Task: estimate the DFT-PBEsol result for a Pb dopant on an In site (Pb(In)) (next to 3 Cu, 6 In and 2 Ni) in Cu1 In3 Ni1 [P3m1, no. 156] (1 out of 18).
Answer: density of states within about 0.4 eV of the Fermi level 0.292 states/eV per atom

Task: estimate the DFT-PBEsol result for a Sb dopant on a Ge site (Sb(Ge)) in Ca5 Ga1 Ge2 [I4/mcm, no. 140] (1 out of 8).
Answer: density of states within about 0.4 eV of the Fermi level 0.608 states/eV per atom

Q: What does r2SCAN+SOC give for C1 Si7 Sn2 [R3m, no. 160]?
A: The density of states within about 0.4 eV of the Fermi level is 0.103 states/eV per atom.

Task: estimate the v2-sregTM result for C1 N1 Ta1 W1 [P-6m2, no. 187].
Answer: density of states within about 0.4 eV of the Fermi level 0.183 states/eV per atom

Task: estimate the r2SCAN+SOC result for In6 Mg1 Zr5 [P-1, no. 2].
Answer: density of states within about 0.4 eV of the Fermi level 0.543 states/eV per atom

Q: What does DFT-PBEsol give for Al6 Ba2 Cu1 Pd1 [R-3m, no. 166]?
A: The density of states within about 0.4 eV of the Fermi level is 0.318 states/eV per atom.

Q: What does DFT-r2SCAN give for a neutral O interstitial defect (O(i)) in rock-salt TaC [Fm-3m, no. 225] (32-atom simulation cell)?
A: The density of states within about 0.4 eV of the Fermi level is 0.280 states/eV per atom.

Task: estimate the optB88-vdW result for a neutral Ba vacancy (V(Ba)) (8-fold site) in Ba3 Ga1 O5 [I4/mcm, no. 140] (36-atom simulation cell).
Answer: density of states within about 0.4 eV of the Fermi level 1.199 states/eV per atom

Task: estimate the rev-vdW-DF2 result for a neutral H interstitial defect (H(i)) in Nb1 O12 Sc6 [R-3, no. 148] (38-atom simulation cell).
Answer: density of states within about 0.4 eV of the Fermi level 0.496 states/eV per atom

Task: estimate the DFT-r2SCAN result for A15 Cr3Ru [Pm-3n, no. 223].
Answer: density of states within about 0.4 eV of the Fermi level 1.232 states/eV per atom

Task: estimate the mBEEF result for neutral interstitial Te (Te(i)) in Hf1 Te2 [P63mc, no. 186] (24-atom simulation cell).
Answer: density of states within about 0.4 eV of the Fermi level 0.366 states/eV per atom

Q: What does DFT-HSE06 give for C1 Ge3 [Pmmn, no. 59]?
A: The density of states within about 0.4 eV of the Fermi level is 0.026 states/eV per atom.

Q: What does MS0 give for a neutral As-on-C antisite defect (As(C)) (next to 6 Zr) in As1 C1 Nb1 Zr1 [P-3m1, no. 164] (32-atom simulation cell)?
A: The density of states within about 0.4 eV of the Fermi level is 0.247 states/eV per atom.

Task: estimate the DFT-r2SCAN result for Hf2 Pt9 Ti1 [P4/mmm, no. 123].
Answer: density of states within about 0.4 eV of the Fermi level 0.367 states/eV per atom

Q: What does DFT-r2SCAN give for Pd8GaTe2 [P-1]?
A: The density of states within about 0.4 eV of the Fermi level is 0.398 states/eV per atom.

Task: estimate the rMS-RPBEl result for a Cd dopant on a Ga site (Cd(Ga)) (site 7 of 7) in Ga11 Ti5 [P4mm, no. 99] (4.55% Cd doping).
Answer: density of states within about 0.4 eV of the Fermi level 0.396 states/eV per atom